Simulation summary

amorphous indium gallium zinc oxide with an atomic ratio of In:Ga:Zn = 2:1:2, H atom (of a hydroxyl; nearest O at 0.971 and 2.26 Å; its O has Ga at 2.10 Å (which has 5 O), Zn at 2.14 Å (5 O), In at 2.19 Å (6 O)) at interstitial H (charge -1; as a hydroxyl; nearest metals Ga at 2.3 Å, Ga at 2.5 Å, Ga at 2.6 Å, Zn at 2.6 Å and In at 2.6 Å) by LAK on r²SCAN geometries (remark: such values missed their lab check, which had only other elements; a learned potential made the glass; metals trap two of the electrons, and in HSE06 such forms are almost never as stable as charge +1; includes a lasting rearrangement of the glass) -> quadrupole coupling C_Q of ²H 0.276 MHz, field-gradient asymmetry η 0.03
amorphous indium gallium zinc oxide with an atomic ratio of In:Ga:Zn = 5:1:6, H atom (of a hydroxyl; nearest O at 1.016 and 1.51 Å; its O has Zn at 2.07 Å (which has 4 O), In at 2.22 Å (6 O), In at 2.35 Å (6 O)) at interstitial H (charge -1; as a hydroxyl; nearest metals Zn at 2.2 Å, Zn at 2.4 Å, In at 2.5 Å, Zn at 2.7 Å and In at 2.7 Å) by HSE06 on r²SCAN geometries (remark: such values missed their lab check, which had only other elements; a learned potential made the glass; it may ionize in a larger cell; metals trap two of the electrons, and in HSE06 such forms are almost never as stable as charge +1) -> quadrupole coupling C_Q of ²H 0.155 MHz, field-gradient asymmetry η 0.07